Relaxed structures from a DFT study of Ge on Al's site at the Al core of the 30° Shockley partial in AlSb (F-43m)

They can include metastable forms and reference structures, such as a clean host or a free molecule. Learned potentials proposed many of the starting structures, and made any amorphous part.

The defect in the perfect supercell (Al287GeSb288, charge -1), relaxed in r2SCAN:
576
Lattice="22.7057 -21.4071 0 22.7057 21.4071 0 0 0 17.4789" pbc="T T T"
Sb 17.661 -15.164 -0.002
Sb 25.228 -15.166 -0.002
Al 20.183 -14.272 -0.002
Sb 20.183 -11.596 -0.001
Sb 27.753 -11.599 -0.001
Al 15.137 -10.704 -0.002
Al 22.707 -10.705 -0.001
Sb 15.137 -8.028 -0.002
Sb 22.705 -8.029 -0.001
Sb 30.24 -8.027 0.023
Al 17.66 -7.136 -0.001
Al 25.23 -7.138 -0.001
Sb 17.661 -4.46 -0.002
Sb 25.23 -4.462 -0.001
Sb 40.367 -4.458 0.003
Al 20.184 -3.568 -0.002
Al 27.755 -3.572 0
Sb 27.755 -0.895 -0.001
Sb 35.308 -0.861 0.023
Al 30.279 -0.003 0
Sb 30.276 2.675 -0.001
Sb 37.845 2.675 -0.002
Al 32.799 3.568 -0.001
Al 35.321 7.135 -0.002
Sb 12.613 9.809 0.004
Sb 15.176 13.352 0.016
Al 21.443 -17.842 2.183
Sb 21.444 -15.165 2.183
Sb 29.014 -15.164 2.183
Al 16.399 -14.272 2.183
Al 23.967 -14.273 2.184
Sb 16.399 -11.596 2.183
Sb 23.967 -11.598 2.184
Sb 31.536 -11.595 2.183
Al 11.353 -10.703 2.183
Al 18.922 -10.704 2.184
Al 26.491 -10.705 2.184
Al 34.059 -10.698 2.19
Sb 11.353 -8.027 2.183
Sb 18.921 -8.028 2.184
Sb 26.474 -8.03 2.193
Sb 34.063 -8.029 2.179
Al 36.613 -7.159 2.199
Al 13.876 -7.135 2.183
Al 21.445 -7.137 2.184
Al 28.993 -7.138 2.199
Sb 6.307 -4.459 2.182
Sb 13.876 -4.459 2.183
Sb 21.445 -4.461 2.184
Sb 29.013 -4.461 2.188
Sb 36.583 -4.465 2.179
Al 8.829 -3.567 2.183
Al 16.399 -3.567 2.183
Al 23.97 -3.57 2.184
Al 31.541 -3.572 2.178
Al 39.099 -3.571 2.19
Sb 1.26 -0.894 2.183
Sb 8.83 -0.891 2.183
Sb 16.399 -0.891 2.182
Sb 23.969 -0.894 2.183
Sb 31.536 -0.892 2.188
Sb 39.103 -0.893 2.182
Al 3.782 -0.001 2.183
Al 11.353 0.003 2.183
Al 18.923 0.001 2.182
Al 26.494 -0.002 2.184
Al 34.053 0.019 2.199
Al 41.625 -0.004 2.182
Sb 3.784 2.675 2.183
Sb 11.354 2.678 2.183
Sb 18.922 2.676 2.179
Sb 26.492 2.674 2.183
Sb 34.054 2.692 2.193
Sb 41.627 2.674 2.183
Al 6.307 3.569 2.183
Al 13.878 3.571 2.182
Al 21.446 3.569 2.181
Al 29.015 3.567 2.184
Al 36.583 3.566 2.184
Sb 13.878 6.245 2.181
Sb 21.445 6.243 2.179
Sb 29.014 6.243 2.182
Sb 36.582 6.244 2.184
Al 8.832 7.138 2.183
Al 16.401 7.143 2.18
Al 23.967 7.136 2.18
Al 31.536 7.136 2.183
Sb 16.394 9.818 2.17
Sb 23.967 9.811 2.178
Sb 31.536 9.812 2.182
Al 18.918 10.706 2.174
Al 26.489 10.703 2.181
Sb 18.914 13.381 2.17
Sb 26.489 13.379 2.179
Al 21.438 14.266 2.18
Al 29.011 14.272 2.181
Sb 21.444 16.944 2.181
Al 23.964 17.836 2.182
Sb 22.705 -18.733 4.368
Al 25.228 -17.84 4.368
Sb 17.66 -15.166 4.369
Sb 25.23 -15.164 4.369
Al 20.182 -14.274 4.369
Al 27.753 -14.271 4.368
Sb 12.615 -11.595 4.368
Sb 20.183 -11.597 4.369
Sb 27.753 -11.595 4.37
Al 15.137 -10.704 4.368
Al 22.706 -10.705 4.369
Al 30.278 -10.702 4.369
Sb 15.137 -8.027 4.368
Sb 22.699 -8.029 4.373
Sb 30.275 -8.027 4.373
Al 10.091 -7.135 4.367
Al 17.66 -7.136 4.368
Al 25.221 -7.137 4.377
Al 32.805 -7.144 4.365
Sb 10.092 -4.459 4.367
Sb 17.66 -4.46 4.368
Sb 25.229 -4.461 4.371
Sb 32.802 -4.464 4.364
Sb 40.367 -4.466 4.37
Al 5.044 -3.568 4.367
Al 12.614 -3.566 4.368
Al 20.184 -3.568 4.368
Al 27.754 -3.57 4.371
Al 35.33 -3.574 4.365
Sb 5.046 -0.892 4.368
Sb 12.615 -0.891 4.368
Sb 20.184 -0.893 4.367
Sb 27.752 -0.893 4.371
Sb 35.318 -0.894 4.373
Sb 42.887 -0.896 4.368
Al 7.568 0.001 4.368
Al 15.138 0.002 4.368
Al 22.708 -0.001 4.367
Al 30.276 -0.002 4.371
Al 37.842 -0.005 4.369
Sb 7.57 2.677 4.368
Sb 15.139 2.676 4.367
Sb 22.707 2.674 4.366
Sb 30.274 2.676 4.37
Sb 37.842 2.673 4.369
Al 10.093 3.572 4.368
Al 17.663 3.569 4.365
Al 25.23 3.567 4.367
Al 32.795 3.575 4.377
Al 40.365 3.564 4.368
Sb 10.094 6.246 4.368
Sb 17.662 6.242 4.363
Sb 25.23 6.243 4.365
Sb 32.796 6.25 4.372
Al 12.619 7.139 4.367
Al 20.184 7.137 4.364
Al 27.752 7.135 4.367
Al 35.321 7.135 4.369
Sb 12.62 9.812 4.37
Sb 20.182 9.812 4.36
Sb 27.752 9.812 4.365
Al 15.144 10.708 4.367
Al 22.704 10.702 4.364
Al 30.274 10.704 4.367
Sb 15.138 13.378 4.411
Sb 22.707 13.378 4.363
Sb 30.274 13.38 4.366
Al 17.658 14.263 4.367
Al 25.228 14.27 4.365
Sb 25.229 16.946 4.367
Al 20.181 17.833 4.367
Al 22.703 21.404 4.368
Sb 21.446 6.242 6.548
Sb 16.403 9.806 6.547
Sb 23.969 9.811 6.548
Al 18.924 10.702 6.548
Sb 18.928 13.377 6.547
Al 21.443 -17.842 6.553
Sb 21.445 -15.165 6.553
Sb 29.016 -15.162 6.553
Al 16.398 -14.274 6.553
Al 23.968 -14.273 6.554
Sb 16.398 -11.597 6.553
Sb 23.968 -11.596 6.554
Sb 31.541 -11.593 6.554
Al 11.353 -10.703 6.553
Al 18.921 -10.705 6.554
Al 26.492 -10.704 6.555
Sb 11.353 -8.027 6.552
Sb 18.918 -8.029 6.555
Sb 26.493 -8.028 6.557
Sb 34.063 -8.027 6.555
Al 13.875 -7.135 6.553
Al 21.441 -7.137 6.557
Al 29.02 -7.138 6.562
Al 36.592 -7.144 6.59
Sb 6.308 -4.459 6.552
Sb 13.876 -4.459 6.553
Sb 21.444 -4.461 6.554
Sb 29.017 -4.461 6.555
Sb 36.581 -4.465 6.555
Al 8.83 -3.566 6.552
Al 16.399 -3.567 6.553
Al 23.968 -3.569 6.555
Al 31.545 -3.575 6.552
Al 39.105 -3.578 6.558
Sb 1.261 -0.894 6.553
Sb 8.831 -0.891 6.553
Sb 16.4 -0.892 6.552
Sb 23.967 -0.893 6.554
Sb 31.538 -0.896 6.555
Sb 39.103 -0.899 6.554
Al 3.783 0 6.553
Al 11.353 0.003 6.553
Al 18.923 0 6.552
Al 26.491 -0.001 6.555
Al 34.063 -0.007 6.561
Al 41.624 -0.006 6.554
Sb 3.785 2.676 6.553
Sb 11.354 2.678 6.553
Sb 18.923 2.674 6.55
Sb 26.49 2.675 6.553
Sb 34.059 2.673 6.557
Sb 41.626 2.672 6.553
Al 6.308 3.57 6.553
Al 13.878 3.571 6.553
Al 21.446 3.568 6.55
Al 29.013 3.568 6.554
Al 36.581 3.564 6.555
Sb 13.879 6.245 6.553
Sb 29.013 6.244 6.553
Sb 36.581 6.242 6.554
Al 8.834 7.14 6.554
Al 16.404 7.135 6.551
Al 23.968 7.135 6.55
Al 31.534 7.139 6.556
Sb 31.535 9.815 6.554
Al 11.363 10.705 6.558
Al 26.49 10.703 6.55
Sb 26.492 13.379 6.55
Al 21.447 14.266 6.551
Al 29.013 14.272 6.551
Sb 21.444 16.944 6.553
Al 23.965 17.837 6.553
Sb 22.705 -18.734 8.738
Al 25.228 -17.84 8.738
Sb 17.66 -15.166 8.738
Sb 25.23 -15.164 8.738
Al 20.182 -14.274 8.738
Al 27.754 -14.27 8.739
Sb 12.614 -11.596 8.738
Sb 20.183 -11.597 8.738
Sb 27.756 -11.595 8.739
Al 15.137 -10.704 8.738
Al 22.707 -10.705 8.739
Al 30.281 -10.702 8.742
Sb 15.135 -8.028 8.738
Sb 22.706 -8.029 8.739
Sb 30.284 -8.026 8.746
Al 10.091 -7.134 8.737
Al 17.658 -7.136 8.739
Al 25.23 -7.138 8.741
Al 32.816 -7.143 8.75
Sb 10.092 -4.459 8.738
Sb 17.66 -4.46 8.738
Sb 25.23 -4.461 8.739
Sb 32.803 -4.465 8.738
Sb 40.363 -4.469 8.744
Al 5.045 -3.568 8.737
Al 12.614 -3.566 8.738
Al 20.183 -3.568 8.738
Al 27.756 -3.571 8.739
Al 35.333 -3.584 8.75
Sb 5.046 -0.891 8.738
Sb 12.615 -0.891 8.738
Sb 20.184 -0.893 8.738
Sb 27.753 -0.894 8.739
Sb 35.321 -0.903 8.746
Sb 42.887 -0.898 8.738
Al 7.568 0.002 8.738
Al 15.139 0.002 8.737
Al 22.707 0 8.738
Al 30.278 -0.003 8.739
Al 37.843 -0.008 8.741
Sb 7.57 2.678 8.738
Sb 15.14 2.675 8.737
Sb 22.706 2.676 8.737
Sb 30.275 2.674 8.738
Sb 37.842 2.671 8.739
Al 10.094 3.573 8.738
Al 17.663 3.569 8.736
Al 25.229 3.568 8.738
Al 32.798 3.566 8.74
Al 40.365 3.563 8.739
Sb 10.096 6.247 8.739
Sb 17.663 6.241 8.737
Sb 25.229 6.243 8.736
Sb 32.797 6.244 8.739
Al 12.62 7.144 8.739
Al 20.185 7.135 8.733
Al 27.751 7.136 8.737
Al 35.32 7.134 8.739
Sb 12.622 9.817 8.744
Sb 20.188 9.808 8.731
Sb 27.751 9.812 8.736
Al 15.152 10.706 8.737
Al 22.706 10.702 8.733
Al 30.273 10.706 8.738
Sb 22.709 13.378 8.736
Sb 30.274 13.381 8.737
Al 17.662 14.256 8.737
Al 25.228 14.269 8.735
Sb 25.23 16.946 8.736
Al 20.177 17.831 8.738
Al 22.702 21.403 8.738
Sb 15.14 13.377 8.765
Al 21.442 -17.843 10.923
Sb 21.444 -15.166 10.923
Sb 29.017 -15.162 10.923
Al 16.398 -14.274 10.923
Al 23.968 -14.273 10.923
Sb 16.398 -11.597 10.923
Sb 23.969 -11.597 10.924
Sb 31.545 -11.592 10.924
Al 11.352 -10.703 10.923
Al 18.921 -10.705 10.923
Al 26.494 -10.704 10.925
Sb 11.352 -8.027 10.923
Sb 18.92 -8.029 10.923
Sb 26.492 -8.028 10.925
Sb 34.106 -8.02 10.917
Al 13.874 -7.135 10.923
Al 21.444 -7.137 10.923
Al 29.018 -7.139 10.93
Sb 6.307 -4.459 10.922
Sb 13.876 -4.459 10.923
Sb 21.445 -4.461 10.923
Sb 29.015 -4.462 10.924
Sb 36.59 -4.508 10.917
Al 8.829 -3.566 10.922
Al 16.399 -3.567 10.923
Al 23.969 -3.569 10.923
Al 31.541 -3.572 10.921
Al 39.097 -3.582 10.936
Sb 1.26 -0.894 10.923
Sb 8.831 -0.89 10.922
Sb 16.399 -0.892 10.923
Sb 23.968 -0.893 10.923
Sb 31.538 -0.894 10.924
Sb 39.104 -0.902 10.924
Al 3.782 0 10.923
Al 11.353 0.004 10.923
Al 18.923 0 10.922
Al 26.493 -0.002 10.924
Al 34.063 -0.005 10.93
Al 41.623 -0.008 10.925
Sb 3.785 2.676 10.923
Sb 11.355 2.679 10.923
Sb 18.923 2.674 10.921
Sb 26.491 2.675 10.922
Sb 34.059 2.674 10.924
Sb 41.626 2.671 10.923
Al 6.308 3.57 10.923
Al 13.879 3.572 10.921
Al 21.445 3.569 10.922
Al 29.014 3.567 10.923
Al 36.582 3.563 10.925
Sb 13.882 6.244 10.92
Sb 21.445 6.244 10.921
Sb 29.013 6.243 10.922
Sb 36.581 6.241 10.923
Al 8.835 7.141 10.925
Al 16.403 7.148 10.919
Al 23.966 7.136 10.921
Al 31.535 7.136 10.923
Sb 16.4 9.815 10.924
Sb 23.967 9.811 10.921
Sb 31.535 9.813 10.922
Al 11.364 10.714 10.936
Al 18.918 10.706 10.91
Al 26.488 10.703 10.921
Sb 18.919 13.377 10.924
Sb 26.492 13.379 10.921
Al 21.434 14.264 10.919
Al 29.012 14.272 10.922
Sb 21.446 16.942 10.92
Al 23.964 17.836 10.921
Al 36.679 -7.205 11.035
Sb 22.705 -18.735 13.107
Al 25.227 -17.841 13.107
Sb 17.659 -15.167 13.107
Sb 25.23 -15.164 13.108
Al 20.182 -14.274 13.108
Al 27.754 -14.269 13.108
Sb 12.614 -11.596 13.107
Sb 20.183 -11.597 13.108
Sb 27.758 -11.594 13.11
Al 15.137 -10.704 13.107
Al 22.706 -10.705 13.108
Al 30.284 -10.701 13.109
Sb 15.137 -8.028 13.107
Sb 22.704 -8.029 13.108
Sb 30.286 -8.025 13.113
Al 10.09 -7.135 13.107
Al 17.66 -7.136 13.108
Al 25.228 -7.138 13.108
Al 32.817 -7.131 13.079
Sb 10.092 -4.459 13.107
Sb 17.66 -4.46 13.108
Sb 25.229 -4.461 13.108
Sb 32.793 -4.457 13.11
Sb 40.37 -4.508 13.097
Al 5.043 -3.567 13.107
Al 12.614 -3.566 13.107
Al 20.184 -3.568 13.108
Al 27.755 -3.572 13.109
Al 35.321 -3.589 13.079
Sb 5.046 -0.891 13.107
Sb 12.615 -0.891 13.107
Sb 20.184 -0.893 13.108
Sb 27.754 -0.894 13.109
Sb 35.321 -0.905 13.113
Sb 42.884 -0.904 13.108
Al 7.569 0.003 13.107
Al 15.138 0.003 13.107
Al 22.708 0 13.108
Al 30.278 -0.002 13.109
Al 37.843 -0.012 13.109
Sb 7.572 2.679 13.107
Sb 15.139 2.677 13.107
Sb 22.707 2.675 13.107
Sb 30.275 2.675 13.107
Sb 37.842 2.668 13.109
Al 10.095 3.577 13.107
Al 17.662 3.571 13.105
Al 25.23 3.567 13.107
Al 32.798 3.568 13.108
Al 40.364 3.563 13.108
Sb 17.661 6.243 13.102
Sb 25.229 6.243 13.106
Sb 32.797 6.245 13.107
Sb 10.1 6.252 13.108
Al 20.181 7.143 13.104
Al 27.751 7.135 13.107
Al 35.32 7.135 13.108
Al 12.625 7.155 13.102
Sb 12.661 9.823 13.097
Sb 20.177 9.816 13.103
Sb 27.751 9.812 13.106
Al 22.698 10.703 13.104
Al 30.273 10.704 13.107
Al 15.16 10.848 13.072
Sb 22.707 13.379 13.102
Sb 30.274 13.38 13.107
Al 17.531 14.201 13.072
Al 25.226 14.27 13.105
Sb 25.228 16.946 13.106
Al 20.168 17.822 13.102
Al 22.698 21.401 13.107
Sb 15.009 13.47 13.352
Sb 16.388 9.821 15.247
Sb 18.909 13.386 15.246
Al 21.443 -17.842 15.292
Sb 21.444 -15.165 15.292
Sb 29.015 -15.163 15.292
Al 16.399 -14.273 15.292
Al 23.967 -14.273 15.292
Sb 16.399 -11.596 15.292
Sb 23.968 -11.597 15.293
Sb 31.548 -11.589 15.294
Al 11.353 -10.703 15.292
Al 18.922 -10.705 15.293
Al 26.492 -10.704 15.293
Sb 34.024 -8.055 15.268
Sb 11.353 -8.027 15.292
Sb 18.921 -8.028 15.293
Sb 26.49 -8.028 15.291
Al 13.876 -7.135 15.292
Al 21.444 -7.137 15.293
Al 29.016 -7.141 15.299
Sb 6.307 -4.459 15.292
Sb 13.876 -4.459 15.292
Sb 21.445 -4.461 15.293
Sb 29.013 -4.464 15.293
Sb 36.596 -4.419 15.268
Al 8.829 -3.566 15.292
Al 16.399 -3.567 15.292
Al 23.97 -3.57 15.293
Al 31.537 -3.569 15.301
Al 39.13 -3.591 15.278
Sb 1.26 -0.895 15.291
Sb 8.831 -0.891 15.292
Sb 16.4 -0.891 15.292
Sb 23.969 -0.893 15.293
Sb 31.539 -0.892 15.293
Sb 39.101 -0.907 15.294
Al 3.781 -0.001 15.292
Al 11.353 0.004 15.292
Al 18.923 0.002 15.292
Al 26.494 -0.002 15.293
Al 34.064 -0.002 15.299
Al 41.62 -0.006 15.291
Sb 3.785 2.675 15.292
Sb 11.355 2.679 15.291
Sb 18.922 2.677 15.291
Sb 26.492 2.674 15.292
Sb 34.058 2.676 15.291
Sb 41.627 2.672 15.292
Al 6.307 3.569 15.292
Al 13.878 3.575 15.291
Al 21.445 3.57 15.291
Al 29.015 3.566 15.293
Al 36.582 3.565 15.293
Sb 13.88 6.248 15.288
Sb 21.444 6.245 15.289
Sb 29.014 6.243 15.291
Sb 36.582 6.242 15.292
Al 8.833 7.143 15.292
Al 23.966 7.137 15.291
Al 31.536 7.136 15.292
Al 16.401 7.153 15.281
Sb 23.966 9.812 15.289
Sb 31.536 9.813 15.292
Al 11.383 10.687 15.278
Al 18.907 10.713 15.29
Al 26.487 10.703 15.29
Sb 26.489 13.379 15.291
Al 21.428 14.264 15.281
Al 29.01 14.272 15.292
Sb 21.442 16.942 15.287
Al 23.961 17.835 15.29
Ge 35.781 -6.57 16.681
Al 15.138 10.686 17.443
Al 17.677 14.276 17.443
Sb 22.705 -18.734 17.477
Al 25.227 -17.841 17.477
Al 27.751 -14.273 17.477
Sb 12.615 -11.596 17.477
Al 30.275 -10.699 17.477
Al 32.775 -7.157 17.46
Al 10.091 -7.135 17.477
Sb 10.092 -4.459 17.477
Sb 32.802 -4.463 17.475
Al 5.043 -3.569 17.476
Al 12.614 -3.566 17.477
Al 35.333 -3.54 17.459
Sb 5.045 -0.892 17.477
Sb 12.615 -0.89 17.477
Sb 20.184 -0.893 17.477
Sb 42.887 -0.895 17.476
Al 7.567 0.001 17.477
Al 15.138 0.003 17.476
Al 22.708 -0.001 17.477
Al 37.838 -0.003 17.476
Sb 7.569 2.676 17.477
Sb 15.139 2.678 17.475
Sb 22.707 2.675 17.475
Al 10.092 3.571 17.476
Al 17.661 3.576 17.474
Al 25.23 3.567 17.477
Al 40.366 3.567 17.477
Sb 10.093 6.245 17.476
Sb 17.657 6.25 17.47
Sb 25.229 6.243 17.475
Sb 32.797 6.244 17.477
Al 12.618 7.138 17.474
Al 20.181 7.14 17.473
Al 27.752 7.135 17.476
Sb 20.18 9.813 17.469
Sb 27.752 9.811 17.475
Al 22.701 10.704 17.473
Al 30.273 10.704 17.476
Sb 22.698 13.38 17.469
Sb 30.274 13.38 17.476
Al 25.221 14.269 17.474
Sb 25.227 16.946 17.475
Al 20.182 17.834 17.473
Al 22.703 21.404 17.476
